the reaction SiH4* → SiH3* + H* on Si-terminated NbSi2(10-12) precovered with 5.2 I per nm², 1.53 nm² cell by harmonic transition-state theory on RPBE//rev-vdW-DF2 (remark: the surface itself rearranges; the layer rearranges into a higher form than its reference, and a lower one may exist) -> log10(sr) at 300 °C, with sr the reactive sticking coefficient without blocking by the layer -7.6
reaction Ru(EtCp)(dmpd)* → Ru(EtCp)* + dmpd* on Ru(10-15) precovered with 5.9 O per nm², 1.69 nm² cell, dmpd: 2,4-dimethylpentadienyl by harmonic transition-state theory on optB88-vdW//rev-vdW-DF2 (remark: the same calculation in rev-vdW-DF2 missed its lab check on clean surfaces' barriers; the barrier may be far too high, as the path may not begin at the reactant's lowest pose; the layer rearranges into a higher form than its reference, and a lower one may exist; the search may have missed a lower arrangement of the layer; may be too fast, as any rise to the separated fragments isn't counted) -> log10(sr) at 300 °C, with sr the reactive sticking coefficient without blocking by the layer 0.0
reaction Ru(acac)2(CO)2* → Ru(acac)(CO)2* + acac* on Al-terminated RuAl(100) precovered with 14.9 Al per nm², 1.61 nm² cell, acac: acetylacetonate by harmonic transition-state theory on r2SCAN+rVV10//rev-vdW-DF2 (remark: the same calculation in rev-vdW-DF2 missed its lab check on clean surfaces' barriers; the layer is metastable; DFT didn't follow the whole path; may be too fast, as any rise to the separated fragments isn't counted) -> log10 of the reactive sticking coefficient at 300 °C 0.0
the reaction Cu(P(CH3)3)(Cp)* → Cu(cyclo[CCHCHCHCH])(P(CH3)3)* + H* on Al-terminated θ-CuAl2(001) precovered with 6.6 CH3 per nm², 1.83 nm² cell by harmonic transition-state theory on r2SCAN+rVV10//rev-vdW-DF2 (remark: the same calculation in rev-vdW-DF2 missed its lab check on clean surfaces' barriers; the layer rearranges into a higher form than its reference, and a lower one may exist; may be too fast, as any rise to the separated fragments isn't counted) -> log10(sr) at 300 °C, with sr the reactive sticking coefficient without blocking by the layer -10.0
reaction Ir(MeCp)(cod)* → Ir(cyclo[C(CH2)CHCHCHCH])(cod)* + H* on Ir(111) precovered with 5.6 CO per nm², 1.61 nm² cell, cod: 1,5-cyclooctadiene by harmonic transition-state theory on r2SCAN+rVV10//rev-vdW-DF2 (remark: the same calculation in rev-vdW-DF2 missed its lab check on clean surfaces' barriers; any barrier to entering the layer is left out; may be too fast, as any rise to the separated fragments isn't counted) -> log10(sr) at 300 °C, with sr the reactive sticking coefficient without blocking by the layer 0.0
elementary step *SiCl4 → *SiCl3 + *Cl on Si-terminated C54-TiSi2(111) in the presence of 3.7 preadsorbed CH3CH(CH3)O per nm², in-plane cell area 1.36 nm² by harmonic transition-state theory on RPBE//rev-vdW-DF2 (remark: the surface itself rearranges; the barrier may be too low, as DFT didn't follow the whole path; may be too fast, as any rise to the separated fragments isn't counted) -> log10(sr) at 300 °C, with sr the reactive sticking coefficient without blocking by the layer -14.1
H2* → 2 H* on MeCp-precovered Rh(111) (2.5 MeCp nm⁻²), in-plane cell area 1.57 nm² by harmonic transition-state theory on r2SCAN+rVV10//rev-vdW-DF2 (remark: the same calculation in rev-vdW-DF2 missed its lab check on clean surfaces' barriers; any barrier to entering the layer is left out; no saddle, as the path falls straight to the products; the slab's lower magnetic state isn't used) -> log10(sr) at 300 °C, with sr the reactive sticking coefficient without blocking by the layer -0.1
dissociation of adsorbed SiH2Cl2 into SiHCl2* and H* on Si-terminated Mo3Si(110) bearing 3.0 CO per nm², in-plane cell area 1.35 nm² by harmonic transition-state theory on r2SCAN+rVV10//rev-vdW-DF2 (remark: the same calculation in rev-vdW-DF2 missed its lab check on clean surfaces' barriers) -> log10(sr) at 300 °C, with sr the reactive sticking coefficient without blocking by the layer 0.0
reaction MoCp(CO)2(NO)* → Mo(CO)2(NO)* + (Cp)* on Mo(110) precovered with 9.1 CO per nm², in-plane cell area 1.75 nm² by harmonic transition-state theory on rev-vdW-DF2 (remark: this method missed its lab check on clean surfaces' barriers; a lower path may have been missed; any barrier to entering the layer is left out; only an estimate, as no saddle converged; may be too fast, as any rise to the separated fragments isn't counted) -> log10(sr) at 300 °C, with sr the reactive sticking coefficient without blocking by the layer -1.0
elementary step SiH3CH3* → SiH2CH3* + H* on CoSi2(111) (Si termination) with 1,4-diisopropyl-1,4-diazabutadiene pre-adsorbed at 0.7 per nm², 1.49 nm² cell, iPr-dad: 1,4-diisopropyl-1,4-diazabutadiene by harmonic transition-state theory on RPBE//rev-vdW-DF2 (remark: any barrier to entering the layer is left out; DFT didn't follow the whole path; an earlier saddle may be higher) -> log10(sr) at 300 °C, with sr the reactive sticking coefficient without blocking by the layer -7.5
the reaction SiH3N(CH3)2* → N(CH3)2* + SiH3* on Co/Si-terminated CoSi(100) precovered with 2.6 acac per nm², 1.56 nm² cell, acac: acetylacetonate by harmonic transition-state theory on RPBE//rev-vdW-DF2 (remark: only an estimate, as no saddle converged; may be too fast, as any rise to the separated fragments isn't counted) -> log10(sr) at 300 °C, with sr the reactive sticking coefficient without blocking by the layer -22.2
the reaction Ni(CH2CHCH2)(Cp)* → Ni(CH2CHCH2)* + (Cp)* on Ni/Si-terminated NiSi(111) precovered with 3.5 CH3 per nm², 1.16 nm² cell by harmonic transition-state theory on RPBE//rev-vdW-DF2 (remark: the barrier may be far too high, as the path may not begin at the reactant's lowest pose; the layer rearranges into a higher form than its reference, and a lower one may exist; may be too fast, as any rise to the separated fragments isn't counted) -> log10(sr) at 300 °C, with sr the reactive sticking coefficient without blocking by the layer -21.2
Al(C2H5)3* dissociation to Al(C2H5)2* and C2H5* on the Al-terminated Al3Ti(110) surface at a precoverage of 17.9 Ti nm⁻², in-plane cell area 1.4 nm² by harmonic transition-state theory on rev-vdW-DF2 (remark: this method missed its lab check on clean surfaces' barriers; the program warned about an electronic state; no saddle, and the path may rise further; may be too fast, as any rise to the separated fragments isn't counted) -> log10 of the reactive sticking coefficient at 300 °C 0.0
reaction Ni(tmeda)Cl2* → Ni(CH3N(CH3)CH2CHN(CH3)CH3)Cl2* + H* on Al/Ni-terminated NiAl(110) precovered with 21.9 Ni per nm², 1.64 nm² cell, tmeda: tetramethylethylenediamine by harmonic transition-state theory on rev-vdW-DF2 (remark: this method missed its lab check on clean surfaces' barriers; the barrier may be too low, as DFT didn't follow the whole path; may be too fast, as any rise to the separated fragments isn't counted) -> log10 of the reactive sticking coefficient at 300 °C 0.0
I loss from adsorbed AlI3 to give AlI2* and I* on the Al/Sc termination of Al3Sc(111) after preadsorption of 8.6 Cl atoms nm⁻², in-plane cell area 1.16 nm² by harmonic transition-state theory on RPBE//rev-vdW-DF2 (remark: the saddle has no imaginary mode on a rigid slab; any barrier to entering the layer is left out; may be too fast, as any rise to the separated fragments isn't counted) -> log10(sr) at 300 °C, with sr the reactive sticking coefficient without blocking by the layer -23.9
reaction AlH3(N(CH3)3)* → AlH3* + N(CH3)3* on Al/Ir-terminated IrAl(110) precovered with 15.6 Ir per nm², in-plane cell area 1.02 nm² by harmonic transition-state theory on optB88-vdW//rev-vdW-DF2 (remark: the same calculation in rev-vdW-DF2 missed its lab check on clean surfaces' barriers; no saddle, and the path may rise further; may be too fast, as any rise to the separated fragments isn't counted) -> log10 of the reactive sticking coefficient at 300 °C 0.0
reaction SiH3Cl* → SiH3* + Cl* on Si-terminated tetragonal WSi2(112) precovered with 9.6 CO per nm², in-plane cell area 1.24 nm² by harmonic transition-state theory on optB88-vdW//rev-vdW-DF2 (remark: the same calculation in rev-vdW-DF2 missed its lab check on clean surfaces' barriers; the layer has a lower arrangement that the search missed; the surface itself rearranges; counts from the reactant's rearranged layer; the top may be too high, as its layer is in a higher form than the reactant's; the search may have missed a lower arrangement of the layer; may include a further rebuilding of the surface; the layer is metastable) -> log10(sr) at 300 °C, with sr the reactive sticking coefficient without blocking by the layer -13.3
surface reaction AlI3_ad → AlI2_ad + I_ad on Al-terminated Al3Ta(110) in the presence of 7.2 coadsorbed Br per nm², in-plane cell area 1.4 nm² by harmonic transition-state theory on optB88-vdW//rev-vdW-DF2 (remark: the same calculation in rev-vdW-DF2 missed its lab check on clean surfaces' barriers; the layer has a lower arrangement that the search missed; the surface itself rearranges; counts from the reactant's rearranged layer; may include a further rebuilding of the surface; any barrier to entering the layer is left out; may be too fast, as any rise to the separated fragments isn't counted) -> log10(sr) at 300 °C, with sr the reactive sticking coefficient without blocking by the layer -0.6